Computed values

| compound | space group | functional | remark | electron effective mass [m_e] |
|---|---|---|---|---|
| RbLi2ScSb2 | P-3m1 | DFT-LDA | doubtful | 0.71 |
| Cs2CdO2 | I4/mmm | r2SCAN meta-GGA | - | 0.67 |
| Ga$_3$Se$_2$Te | Cm, No. 8 | HSE06+D3(BJ) | - | 0.28 |
| In2GaAlSbAs3 | P1 | r2SCAN meta-GGA | - | 0.05 |
| BrCl$_3$Zn$_2$ | Fmm2, No. 42 | r2SCAN+D3(BJ) | - | 0.36 |
| CaAsH | P21/m | MGGAC | - | 0.42 |
| Ba$_4$SrTe$_5$ | I4/mmm, No. 139 | vdW-DF2 | doubtful | 0.42 |
| Cd$_2$P$_4$SiSn | I-42m, No. 121 | GGA-PBEsol | doubtful: the gap is so narrow that the bands may be inverted | 0.06 |
| AlAs$_3$BGaInN | P1, No. 1 | GGA-PBEsol | - | 0.19 |
| H$_3$I$_3$Se$_3$TiZr$_2$ | Cm, No. 8 | MS-B86bl | - | 0.99 |
| CsGaSe$_4$Zn$_2$ | I222, No. 23 | r2SCAN meta-GGA | - | 0.28 |
| Cd$_2$Mg$_2$S$_2$Te$_3$Zn | Cm, No. 8 | GGA-PBEsol | - | 0.13 |
| CsIF | I4/mmm | r2SCAN+rVV10 | - | 1.01 |
| SrCa5S6 | C2/m | GGA-PBEsol | doubtful | 0.40 |
| K$_2$Li$_2$O$_4$Pb | C2/m, No. 12 | TASK | - | 0.72 |
| scheelite lutetium orthoniobate | I4$_1$/a, No. 88 | r2SCAN meta-GGA | doubtful | 2.30 |